With r2SCAN+rVV10 with HSE06 band edges, we obtain for Pmc21 AlInN2(100) [wurtzite (11-20)] on Fm-3m LiF(100) a valence band offset of AlInN2 with respect to LiF of 5.08 eV and a conduction band offset of AlInN2 with respect to LiF of -4.25 eV.

Calculations on YOBr on Bi2Se3 with r2SCAN+rVV10 with HSE06 band edges yield a conduction band offset of YOBr with respect to Bi2Se3 of 3.26 eV.

With DFT-r2SCAN, we obtain for amorphous MgO on GaN (remark: a learned potential made the glass) a density ρ of the insulating film of 2.91 g/cc and an ε∞ of the gate dielectric of 2.90.

Calculations on the MgSiN2(120)/BiTaO4(100) heterointerface, lattice match 2 with r2SCAN+rVV10 with HSE06 band edges yield a valence band offset of MgSiN2 with respect to BiTaO4 of 1.30 eV and a conduction band offset of MgSiN2 with respect to BiTaO4 of 2.67 eV.

With r2SCAN with HSE06 band edges, we obtain for the AlTi/a-SiO2 interface (remark: a learned potential made the glass; doubtful) a Schottky barrier to the valence band of 5.15 eV.

Calculations on the C-terminated W2C(110)/Pb(001) interface with r2SCAN+rVV10 yield a separation work of 1.38 J m-2, a contact angle of 0 deg and an interfacial distance of 2.23 Å.

Calculations on an Al(111)/ZnO2H2(010) stack with r2SCAN+rVV10 yield a minimum distance across the interface d_min of 1.88 Å and an interface dipole barrier of 0.178 eV.

With DFT-r2SCAN, we obtain for Ti8ON3 (Immm) a magnetic moment per atom of 0.00 Bohr magnetons per atom.